{"compound": "aluminum phosphide (110) (F-43m)/cadmium selenide (110) (F-43m)", "method": "r²SCAN+rVV10", "work of separation [J m⁻²]": 0.644, "shortest film–substrate distance [Å]": 2.27, "interfacial dipole shift [eV]": 0.0240}
{"compound": "Ag2GeS3(100) (Cmc21) grown on ErAuSn(110) (F-43m)", "method": "r²SCAN+rVV10 with HSE06 band edges", "remark": "4f levels left out", "valence band step from the substrate to the film [eV]": -0.825, "conduction band step from the substrate to the film [eV]": 0.769}